{"compound": "RhY3 (100)", "space_group": "Pnma, orthorhombic", "system": "3.5 Å film", "method": "PET-OMAD-S (machine-learned potential)", "surface energy [J/m2]": 1.25}
{"compound": "AlF6Ir", "space_group": "R-3, rhombohedral", "method": "GGA-PBEsol", "bulk modulus [GPa]": 47}
{"compound": "Cr3V8W", "space_group": "C2/m, monoclinic", "method": "GGA-PBEsol", "mean distance from Cr to its 14 nearest neighbours [Å]": 2.702, "mean distance from W to its 14 nearest neighbours [Å]": 2.712}
{"compound": "Sr4Zn", "space_group": "I4/m, tetragonal", "method": "PET-MAD-S 1.6 (machine-learned potential)", "bulk modulus [GPa]": 12}
{"compound": "Ag3Co2Cu (11-20)", "space_group": "P3m1, trigonal", "system": "4.0 Å film", "method": "HSE12s", "calculated band gap [eV]": 0.00}
{"compound": "CuS2Sr (001)", "space_group": "Cmcm, orthorhombic", "system": "9.0 Å film", "method": "r²SCAN", "electron affinity [eV]": 3.96}
{"compound": "CoO2Pt delafossite", "system": "niobium replacing cobalt, 1 in 7", "method": "GGA-PBEsol", "remark": "doubtful: two programs disagree under PBEsol", "substitution energy [eV]": -1.91}
{"compound": "NiSi2Y2", "space_group": "C2/m, monoclinic", "method": "SevenNet-l3i5 (machine-learned potential)", "lowest optical phonon at the zone centre (negative if imaginary) [cm⁻¹]": 77.27}
{"compound": "Ga3Hf4V (101)", "space_group": "I4/mcm, tetragonal", "system": "11.6 Å film", "method": "GGA-PBEsol", "surface energy [J/m2]": 2.08}
{"compound": "GdOSn", "space_group": "P4/nmm, tetragonal", "method": "r²SCAN", "spin polarisation near the Fermi level [%]": 5.58, "largest spin moment on one atom [μB]": 6.920}
{"compound": "AuGeP2", "space_group": "I-42d, tetragonal", "system": "neutral germanium-on-phosphorus antisite, 32-atom cell, from the pure elements", "method": "r2SCAN+D3(BJ)", "remark": "doubtful: it includes the strain energy of another functional's geometry", "formation energy [eV]": 0.22}
{"compound": "Zn3Zr2", "space_group": "P4/mbm, tetragonal", "system": "neutral zinc-on-zirconium antisite, 30-atom cell, Zr-rich", "method": "r2SCAN+SOC", "remark": "doubtful: it includes the strain energy of another functional's geometry", "formation energy [eV]": 2.18}